DFT results

According to MACE-MPA-0 (machine-learned potential), InScO3 [Imma] (at the lattice parameters of YScO3) (remark: without LO-TO splitting) has a top zone-centre optical mode of 621 1/cm.
At the r²SCAN level, Ca2Au [Cmce] (remark: without LO-TO splitting) shows a top zone-centre optical mode of 175 1/cm.
According to SevenNet-l3i5 (machine-learned potential), Hg5Se2Te3 [R3m] (under uniaxial strain of +0.75% in the [1-100] direction) (remark: without LO-TO splitting) has a top zone-centre optical mode of 156 1/cm.
At the PBEsol level, V2Ir3Mg [P4/mmm] shows an in-plane ρ_0 × λ (⊥ c) of 6.375 10⁻¹⁶ Ω m², a ρ_0λ along c of 11.59 10⁻¹⁶ Ω m², a Hill-averaged Poisson ratio of 0.285, a polycrystalline longitudinal elastic wave velocity v_l of 5.101 km/s, a transverse elastic wave velocity in the polycrystal of 2.796 km/s and a Debye temperature from elastic wave velocities of 385.1 K.
According to optB88-vdW, W3MoSe2Te6 [P3m1] (uniaxial strain ∥ [1-100]: +2.4%, transverse dimensions constant) has a calculated E_g (direct) of 0.213 eV.
According to BLYP, Zr3MnO [Pm-3m] has a magnetization M of 0.5 μ_B/atom.
At the PBEsol level, Cd7S5Se2 [R3m] shows an elastic constant C13 of 41.64 GPa, an elastic constant C33 of 92.50 GPa, an elastic constant C44 of 14.48 GPa, a Hill-averaged Poisson ratio of 0.368, a polycrystalline longitudinal elastic wave velocity v_l of 3.978 km/s and a transverse elastic wave velocity in the polycrystal of 1.819 km/s.
At the G0W0+BSE level, BN (boron nitride) [Fmm2] (+1.5% [100]/[010] shear strain) shows a binding energy E_b of the lowest-energy direct exciton of 0.734 eV, a photon energy of the first optically allowed exciton resonance of 5.849 eV and a n(589 nm) with excitonic effects of 2.088. In the lab, unstrained BN (hexagonal, P63/mmc) shows an exciton binding energy of 150 meV (approximate). In the lab, unstrained BN (zincblende, F-43m) shows a refractive index of 2.117 (nominally at 540-590 nm).
At the HSE06 level, Mg2AgAlSe4 [I-42m] shows an elastic constant C13 of 45.59 GPa, an elastic constant C33 of 64.33 GPa, an elastic constant C44 of 25.49 GPa, a Hill-averaged Poisson ratio of 0.345, a polycrystalline longitudinal elastic wave velocity v_l of 4.365 km/s and a transverse elastic wave velocity in the polycrystal of 2.125 km/s.
At the SCAN+rVV10 level, ScGaAl2N4 [P-42m] (+1% biaxial strain in the (001) plane) shows a calculated E_g (direct) of 3.784 eV.
At the HSE06 level, GeSi4 [Imm2] shows a calculated band gap of 1.0 eV. In the lab, Si0.8Ge0.2 (alloy, amorphous) shows an optical gap of 1.62 eV (film, hydrogenated (a-Si1-xGex:H), glow discharge).
At the EAM (force field) level, Ta3Cu [P4/mmm] shows a bulk modulus B of 142 GPa.
At the HSE06 level, In4As2PSb [I-4] (+2% (001) biaxial strain) shows a V/N of 30 Å³ per atom.
According to PET-MAD-S 1.6 (machine-learned potential), NaLiHfF6 [P312] has a bulk modulus B of 55 GPa.
At the r²SCAN level, Be4CdZn3S8 [P3m1] shows a lowest q = 0 optical phonon frequency ν_opt (minus sign if imaginary) of 35.09 1/cm, a κ_l,avg (300 K) of 12.94 W m⁻¹ K⁻¹, a κ_L (⊥ c, 300 K) of 15.48 W m⁻¹ K⁻¹, a lattice thermal conductivity parallel to c (300 K) of 7.881 W m⁻¹ K⁻¹ and a mean κ_lat of the monoisotopic crystal at T = 300 K of 13.59 W m⁻¹ K⁻¹.
According to rev-vdW-DF2, Ti2W2GeSi [P4mm] has a calculated band gap of 0.0 eV.
At the AM05 level, TaNb2N [Cmmm] shows a V/N of 15 Å³ per atom.
According to PET-MAD-S 1.6 (machine-learned potential), PtGeS [P213] has a bulk modulus B of 144 GPa.
According to PBEsol, KCa2Cd2As3 [R-3m] has a ΔH_f of -0.7 eV atom⁻¹.
According to HSE06, Rb2LiAlCl6 [Fm-3m] has a V/N of 24 Å³ per atom.
At the HSE06 level, NaYW2O8 [I-4] shows a density ρ of 6.601 g/cm^3, a mean nearest-neighbour distance of 1.888 angstrom, a lattice constant a of 5.213 angstrom, a length of lattice vector c of 11.25 angstrom and an average nearest-neighbor distance at the 8-coordinate Y site of 2.386 angstrom.
At the LDA level, AlSbO4 (aluminium antimonate) [Cmmm] shows a V/N of 10 Å³ per atom.
According to HSE06, Zr2ReRh [P4/mmm] has a bulk modulus B of 193 GPa.
According to MACE-MPA-0 (machine-learned potential), Zr3NiO [Cmcm] (ε_biax = +2% in the (001) plane, all other strains zero) has a lowest q = 0 optical phonon frequency ν_opt (minus sign if imaginary) of 50.90 1/cm.
At the r²SCAN level, RhTeS2 [C2/m] (ε_biax = +2.4% in the (001) plane, all other strains zero) (remark: without LO-TO splitting) shows a top zone-centre optical mode of 342 1/cm.
At the optB88-vdW level, V2NSb [P63/mmc] shows a V/N of 14 Å³ per atom.
According to PBEsol, Ge5Si2C [P3m1] (under uniaxial strain of +0.75% in the [11-20] direction) has a N(E) within ~0.2 eV of E_F of 0.089 states/eV per atom, a strain-induced change in total energy of 0.418 meV/atom and a σ_uniaxial (tensile > 0) of 0.948 GPa.
At the HSE06 level, Ca4TeSF4 [C2/m] shows a calculated band gap of 3.1 eV.
According to HSE06, AlBiTe2 [C2/c] has a V/N of 31 Å³ per atom.
According to r²SCAN, CaAsPN4 [Cc] has a density ρ of 3.793 g/cm^3, a mean nearest-neighbour distance of 1.776 angstrom, a lattice constant a of 7.139 angstrom, a cell length b of 11.90 angstrom, a length of lattice vector c of 5.368 angstrom and a β angle of the conventional unit cell of 129.1 degrees.
At the SevenNet-l3i5 (machine-learned potential) level, FeNi2HgN [P4/mmm] shows an elastic constant C44 of 44.38 GPa, a Hill-averaged Poisson ratio of 0.379, a polycrystalline longitudinal elastic wave velocity v_l of 4.971 km/s, a transverse elastic wave velocity in the polycrystal of 2.198 km/s and a Debye temperature from elastic wave velocities of 326.0 K.
At the r²SCAN level, MgZn2Sn2Se5 [R3m] (remark: without LO-TO splitting) shows a top zone-centre optical mode of 259 1/cm.